Computed values

According to CCSD(T)//ωB97X-D3(BJ), the gas-phase conversion of SiCl(CH3)3 to SiCl(CH3)2(OCHO) via protonolysis by HCOOH with release of CH4 has a ΔH_rxn at 298 K of -99.4 kJ/mol.
According to ωB97M-V//PBE0-D3(BJ), the gas-phase reaction SiMe3(OMe) + NH3 → SiMe2(NH2)(OMe) + CH4 has an enthalpy of reaction at 298 K of -67.2 kJ/mol, a ΔG_rxn at 298 K and 1 bar of -66 kJ/mol, a ΔG_rxn at 500 K and 1 bar of -66 kJ/mol and a ΔG_rxn at 700 K and 1 bar of -66 kJ/mol.
According to r²SCAN-D4//PBE0-D3(BJ), the gas-phase reaction Cu(hfac)2 → Cu(hfac) + hfac (hfac: hexafluoroacetylacetonate) (remark: not checked against measurements) has an enthalpy of reaction at 298 K of 347.7 kJ/mol.
At the r²SCAN-D4//ωB97X-D3(BJ) level, the gas-phase conversion of WOF4 to WOF3I via protonolysis by HI with release of HF (remark: the same calculation in ωB97M-V missed its lab check on transition metals' reaction enthalpies) shows a ΔH_rxn at 298 K of 42.8 kJ/mol.
According to PW6B95-D3(BJ)//ωB97X-D3(BJ), the gas-phase oxygen transfer Ir(acac)(CO) + N2O → IrO(acac)(CO) + N2 (acac: acetylacetonate) (remark: the same calculation in ωB97M-V missed its lab check on transition metals' reaction enthalpies; strong spin-orbit coupling is left out) has a ΔH_rxn at 298 K of -214.8 kJ/mol.
At the PBE0-D3(BJ) level, the gas-phase reaction Te(tBu)2 + HF → Te(tBu)F + isobutane (remark: not checked against measurements) shows an enthalpy of reaction at 298 K of 2.7 kJ/mol and a ΔS(298 K, 1 bar) for the reaction of 40 J/(mol K).
At the CCSD(T)//PBE0-D3(BJ) level, the gas-phase reaction B(nPr)3 → BH(nPr)2 + propene (remark: not checked against measurements) shows an enthalpy of reaction at 298 K of 119.9 kJ/mol.
According to optB88-vdW//PBE0-D3(BJ), the gas-phase reaction AlH2(MeCp) → AlH3 + cyclo[C(CH2)CHCHCHCH] (remark: the same calculation in ωB97M-V missed its lab check) has an enthalpy of reaction at 298 K of 178.2 kJ/mol.